Task: estimate the r²SCAN result for SrPtGe3 (I4mm, tetragonal).
Answer: energy of formation -0.7 eV per atom

Q: What does AM05 give for Mo4CrAlN2 (P-6m2, hexagonal) (remark: doubtful: it includes the strain energy of another functional's geometry)?
A: The energy of formation is -0.1 eV per atom.